Calculated properties

PBEsol gives the band of the Si-H stretch of SiH bonded to three Si (2 modes per cell) at the reacting site before the step Si2H6(g) → SiH3* + SiH3* (at two bonded surface atoms (bare Ge and bare Ge)) on Si(110) with adsorbed H covering the rest of the surface (1.3 nm² cell) (remark: not checked against measurements) an infrared intensity (per cell, field normal to the surface) of 17 km/mol.

PBEsol gives the band of the Si-O stretch of O bonded to Mo and Si (mixed with the Mo-O stretch of O bonded to Mo and Si; motion of the slab's own bonds; one mode per cell) at the reacting site after the step O-H* + MoOCl4 → O-MoOCl3* + HCl on (101)-oriented alpha-cristobalite SiO2 with 4.9 Q3 Si-OH surface sites per nm² (1.6 nm² cell) (remark: not checked against measurements; the product may have lower forms) an infrared intensity (per cell, field normal to the surface) of 440 km/mol.

PBEsol gives the band of the symmetric C-H stretch of CH3 bonded to N (3 modes per cell) at the reacting site after the step Hf(NEtMe)4 → Hf(NEtMe)3* + NEtMe* on clean β-Si3N4(0001) slab (1.5 nm² cell) (remark: not checked against measurements; the product may have lower forms) an infrared intensity (per cell, field normal to the surface) of 63 km/mol.

PBEsol gives the band of the O-H stretch of hydrogen-bonded OH bonded to two Hf (2 modes per cell) at the reacting site before the step O-H* + SiMe3(NMe2) → O-SiMe3* + HNMe2 on hydroxylated m-HfO2(-111) (2.3 terminal OH and 2.3 μ-OH per nm²) (1.3 nm² cell) (remark: not checked against measurements; rough, from few k-points) an infrared intensity (per cell, summed over both in-plane directions) of 5000 km/mol.